r2SCAN+rVV10 gives Pb substituting for B in h-BN in P63/mmc (1 in 24) a net spin moment of the cell of 1 μB and a largest spin moment on one atom of 0.170 μB.
r2SCAN+D3(BJ) predicts that a N-for-O substitution (next to 3 Ge) in TiGeO4 in Pmmm, no. 47 (N doping level: 12.5%) has a net spin moment of the cell of 1 μB and a largest spin moment on one atom of 0.730 μB.